* Ba2Sn (Pnma): HSE06 net magnetization 0.00 μ_B/atom
* LuAuTe2 (P-421m): r2SCAN+rVV10 net magnetization 0.00 μ_B/atom
* TaGeB (Cmcm): r²SCAN net magnetization 0.00 μ_B/atom
* Li2Pd (I4/mmm): PBEsol net magnetization 0.00 μ_B/atom
* KNbO3 (P63/mmc): r²SCAN net magnetization 0.00 μ_B/atom
* Tl2Te4Br (Cmmm): r2SCAN+rVV10 net magnetization 0.00 μ_B/atom
* LiN (P4/mbm): r²SCAN net magnetization 0.00 μ_B/atom
* LuTaC2 (P4/mmm): r2SCAN+rVV10 net magnetization 0.00 μ_B/atom
* ZnUO4 (Imma): r2SCAN+rVV10 net magnetization 0.00 μ_B/atom
* BiZrCl6 (I4/m): r2SCAN+D4 net magnetization 0.00 μ_B/atom
* Li2WO4 (R-3): r²SCAN net magnetization 0.00 μ_B/atom
* ScNi2Pb (Fm-3m): r²SCAN net magnetization 0.00 μ_B/atom
* zircon-type LuPO4 (I41/amd): r2SCAN+rVV10 net magnetization 0.00 μ_B/atom
* spinel CdIn2Se4 (Fd-3m): HSE06 net magnetization 0.00 μ_B/atom
* Al2TeS4 (P4_2/mnm): r2SCAN+rVV10 net magnetization 0.00 μ_B/atom
* LuZn2Al2 (I4/mmm): r²SCAN net magnetization 0.00 μ_B/atom